First-principles data

Task: estimate the DFT-r2SCAN result for the Ni-Pd-Au-Al compound Ni5Pd3Au6Al2 (C2).
Answer: ΔH_mix relative to Pd4Au3Al (I4/mmm) and Ni4Au3Al (I4/mmm) 24.14 meV atom⁻¹

Task: estimate the DFT-HSE06 result for a neutral Li interstitial (Li_i) in Rb2H2SeO2Cl4 (Cmc21) (44-atom cell) (remark: doubtful).
Answer: calculated widest DOS gap near the Fermi level EF 2.129 eV